Computed values

[DFT (r2SCAN)] Pd9 Sc2 Ti1 (P4/mmm, no. 123): ρ × λ (worst axis) = 18.3 ×10⁻¹⁶ Ω m²
[DFT (r2SCAN)] Ba2 Cu1 Pd4 Sb3 (P4̄m2, no. 115): ρ × λ (worst axis) = 33.3 ×10⁻¹⁶ Ω m²
[r2SCAN+rVV10] Ge3 P1 Te4 Y8 (R3̄m, no. 166): ρ × λ (worst axis) = 51.3 ×10⁻¹⁶ Ω m²
[DFT (r2SCAN)] Ba3 Ga3 Si2 (Cmcm, no. 63): ρ × λ (worst axis) = 124 ×10⁻¹⁶ Ω m²
[DFT (r2SCAN)] Ge1 P1 Ru2 Sr1 (I4mm, no. 107): ρ × λ (worst axis) = 19.3 ×10⁻¹⁶ Ω m²
[DFT (r2SCAN)] Ca2 Ge4 Pd3 Sn1 (P4̄m2, no. 115): ρ × λ (worst axis) = 25.4 ×10⁻¹⁶ Ω m²
[DFT (r2SCAN)] In2 Si4 Sr3 (C2/m, no. 12): ρ × λ (worst axis) = 156 ×10⁻¹⁶ Ω m²
[DFT (r2SCAN)] Be5 Rh6 Ta1 (Immm, no. 71): ρ × λ (worst axis) = 22.3 ×10⁻¹⁶ Ω m²
[DFT (r2SCAN)] Ag1 Bi1 Zr6 (Fmmm, no. 69): ρ × λ (worst axis) = 29.9 ×10⁻¹⁶ Ω m²
[DFT (r2SCAN)] Ag3 Ca1 La1 (Cmcm, no. 63): ρ × λ (worst axis) = 23.4 ×10⁻¹⁶ Ω m²
[DFT (r2SCAN)] CeMnSi (P4/nmm): ρ × λ (worst axis) = 95.3 ×10⁻¹⁶ Ω m²
[DFT (r2SCAN)] P1 Pd6 Sr2 (C2/m, no. 12): ρ × λ (worst axis) = 24.4 ×10⁻¹⁶ Ω m²
[DFT (r2SCAN)] Al3 Cu7 (C2/m, no. 12): ρ × λ (worst axis) = 9.52 ×10⁻¹⁶ Ω m²
[DFT (r2SCAN)] P4 Rh4 Zr3 (Immm, no. 71): ρ × λ (worst axis) = 76.3 ×10⁻¹⁶ Ω m²
[DFT (r2SCAN)] Cr3 Ge1 V2 (P6₃/mmc, no. 194): ρ × λ (worst axis) = 24.7 ×10⁻¹⁶ Ω m²
[DFT (r2SCAN)] Cu6 Hf2 Y1 (P6/mmm, no. 191): ρ × λ (worst axis) = 12.4 ×10⁻¹⁶ Ω m²